Calculated properties

Au contact on (110)-oriented GaP | PBE | electron barrier 1.54 eV | log10 of the density of mid-gap states 14.41 per eV and cm² | work of separation 1.44 J/m² | pinning slope S 0.042 [experiment: Au on GaP: Schottky barrier for electrons 1.3 eV (300 K, n-type, chemically etched surface, I-V)]
Pt/H/GaP(110) | LDA | electron barrier 1.45 eV | work of separation 2.93 J/m² | pinning slope S 0.22